Computed values

Formula, System, Functional, Shortest adsorbate–surface C–Hf distance [angstrom], Largest change in carbon-hydrogen bond length on adsorption [angstrom]
"CH3 adsorbed on hydroxylated monoclinic HfO2(-111), with 2.3 terminal OH and 2.3 bridging OH per nm²", "coverage 0.76 per nm², intact", r2SCAN+rVV10, 2.78, 0.008